Simulation summary

transition-state theory on optB88-vdW//r2SCAN+rVV10 run on Si0.5Ge0.5(100)-(2×1), with one H on each dimer atom, reaction Si-H* + Hf(NEtMe)4 → Si-Hf(NEtMe)3* + HNEtMe (Hf(NEtMe)4 = tetrakis(ethylmethylamido)hafnium), 1.22 nm² cell, gas at 10 Pa (remark: r2SCAN+rVV10 missed its lab check on sticking probabilities; crowded by its periodic images; one random arrangement of the alloy; with estimated vibrations) finished: log10 of the rate constant of the reaction from the adsorbed state in s⁻¹ (250 °C) = 6.4
rev-vdW-DF2//r2SCAN+rVV10 run on bare TiN(100), reaction [C4H9S]* + ZnEt2 → Et* + [C4H9S]ZnEt (ZnEt2 = diethylzinc) at a full inhibitor layer of butanethiol (bound by BuSH → C4H9S* + ½ H2; 5.6 per nm²), 1.78 nm² cell (remark: not checked against measurements; from a constrained structure, not a true saddle; the products lie above the transition state; the reference layer relaxed to a lower form; the top may be a constrained point on the way into the layer) finished: transition-state energy (relative to the separated reactants) = 1.68 eV
r2SCAN+rVV10 run on H-terminated Ge(100)-(2×1), one H per surface dimer atom, reaction PH2(tBu) → PH2* + tBu* (PH2(tBu) = (tert-butyl)phosphine), 1.28 nm² cell finished: length of the new P-Ge bond in the product = 2.34 Å, length of the new C-Ge bond in the product = 2.04 Å
transition-state theory on r2SCAN+rVV10 run on amorphous SiO2 with 4.1 OH per nm², HfCl4 adsorbed on a full inhibitor layer of (tert-butyl)(dimethylamino)dimethylsilane (bound by SiMe2(tBu)(NMe2) + H* → SiC6H15* + C2H7N; 2.1 per nm²), less one molecule per cell,, 1.45 nm² cell, gas at 10 Pa (remark: not checked against measurements; one patch of a glass that a learned potential made; the slab has a lower form; with estimated vibrations) finished: log10 of the equilibrium fractional coverage by the intact molecule, ignoring reactions (250 °C) = -2.8
rev-vdW-DF2//r2SCAN+rVV10 run on amorphous HfO2 with 6.7 OH per 100 Å² of surface, reaction Hf(NMe2)4 → HfC8H24N4(H)* (in which the surface's O-H bond parts, with what it took from the surface in brackets; Hf(NMe2)4 = tetrakis(dimethylamido)hafnium) at a full inhibitor layer of octylphosphonic acid (bound by OctPO3H2 + OH* → PC8H17O3* + H* + H2O; 5.0 per nm²), 1.19 nm² cell (remark: not checked against measurements; from a constrained structure, not a true saddle; one patch of a glass that a learned potential made; the reference layer relaxed to a lower form) finished: transition-state energy (relative to the separated reactants) = 10.20 eV, activation barrier (from the adsorbed state) = 10.73 eV
r2SCAN+rVV10 run on bare Cu(111), reaction RuCpEt(CO)2 → Ru(C5H5)Et(CO)* + CO* (RuCpEt(CO)2 = dicarbonyl(cyclopentadienyl)(ethyl)ruthenium) at a full inhibitor layer of butanethiol (bound by BuSH → C4H9S* + ½ H2; 6.1 per nm²), less one molecule per cell,, 1.48 nm² cell finished: reacting Ru-C distance at the transition state = 2.81 Å, reacting C-Cu distance at the transition state = 3.29 Å
r2SCAN+rVV10 run on bare β-Mo2N(001), reaction HfCl4 → HfCl3* + Cl*, 1.44 nm² cell (remark: r2SCAN+rVV10's magnetism here may be an artefact; the slab has a lower form) finished: Bader charge of the reacting Mo atom at the transition state = 0.56 e, Bader charge of the reacting Hf atom at the transition state = 1.72 e, Bader charge of the reacting Cl atom at the transition state = -0.67 e
r2SCAN+rVV10 run on bare amorphous Al2O3, tricarbonyl(trimethylenemethane)ruthenium adsorbed on a full inhibitor layer of aniline (bound by aniline → C6H6N* + H*; 2.7 per nm²), less one molecule per cell,, 1.11 nm² cell (remark: not checked against measurements; one patch of a glass that a learned potential made) finished: molecular adsorption energy (negative if bound) = -0.98 eV
transition-state theory on rev-vdW-DF2//r2SCAN+rVV10 run on clean (0001) facet of Ru, reaction RuO4 → RuO3* + O* at a full inhibitor layer of octylphosphonic acid (bound by OctPO3H2 → PC8H18O3* + ½ H2; 5.7 per nm²), less one molecule per cell,, 1.57 nm² cell, gas at 10 Pa (remark: not checked against measurements; a structure isn't fully relaxed; from a constrained structure, not a true saddle; other bonds change too; the reference layer relaxed to a lower form; the top may be a constrained point on the way into the layer; with estimated vibrations) finished: log10 of the reverse rate constant in s⁻¹ (250 °C) = -1.9, log10 of the reaction probability per collision (250 °C) = 0.0
transition-state theory on r2SCAN+rVV10 (no better than guessing on published processes) run on bare WC(0001), ending in W versus amorphous SiO2 with 4.1 OH per nm², initial uptake of tetrakis(ethylmethylamido)hafnium with no inhibitor, precursor at 10 Pa (remark: this method missed its lab check on sticking probabilities; first steps on ideal surfaces, not a film's selectivity; one patch of a glass that a learned potential made; the slab has a lower form; this approach missed its lab check on selectivity; uptake on SiO2 may be too high; uptake on WC(0001) may be too high) finished: log10 of the uptake rate on WC(0001) over that on SiO2 (150 °C) = 0.0, log10 of the uptake rate on WC(0001) over that on SiO2 (250 °C) = 0.0, log10 of the uptake rate on WC(0001) over that on SiO2 (350 °C) = 0.0
r2SCAN+rVV10 run on clean (110) facet of W, reaction Hf(NMe2)4 → C8H23HfN4* + H* (by C-H scission; Hf(NMe2)4 = tetrakis(dimethylamido)hafnium) at a full inhibitor layer of (dimethylamino)dimethyl(3,3,3-trifluoropropyl)silane (bound by SiMe2(C2H4CF3)(NMe2) → SiC6H13NF3* + CH3*; 1.3 per nm²), 1.48 nm² cell (remark: an unconfirmed saddle; the inhibitors move aside, over an unknown barrier) finished: Bader charge of the reacting W atom at the transition state = 0.11 e, Bader charge of the reacting C atom at the transition state = 0.54 e, Bader charge of the reacting H atom at the transition state = -0.35 e
transition-state theory on r2SCAN+rVV10 run on clean (0001) facet of Co, reaction CCTBA → C12H9Co2O6* + H* (by C-H scission; CCTBA = dicobalt hexacarbonyl tert-butylacetylene), 1.47 nm² cell, gas at 10 Pa (remark: this method missed its lab check on sticking probabilities; with estimated vibrations) finished: log10 of the net rate per site in s⁻¹, ignoring competing reactions (150 °C) = 4.1, log10 of the net rate per site in s⁻¹, ignoring competing reactions (250 °C) = 4.1, log10 of the net rate per site in s⁻¹, ignoring competing reactions (350 °C) = 4.0, log10 of the net rate per site in s⁻¹, ignoring competing reactions (450 °C) = 4.0